First-principles data

Compound; Space group; System; observed; Method; Remark; Result
TiTaAlC; P63mc, no. 186; -; -; GGA-PBE; -; atomic volume 14.2 Å³ per atom
SnPt3SSe7; Pm, no. 6; -; -; PBE+D3(BJ); -; "unit-cell parameter a 6.521 Å; lattice parameter b 3.769 Å; c-axis length 10.21 Å"
bcc Fe; Im-3m; (110) surface, 5.9 Å film; Fe (Im-3m): mean surface energy = 2 J/m² (rounded value); r²SCAN; doubtful: it includes the strain energy of another functional's geometry; surface energy 2.42 J/m2
NbSSe; R3m, no. 160; 2D slab, 4-layer; -; PBE+D3(BJ); doubtful; vacuum work function 5.64 eV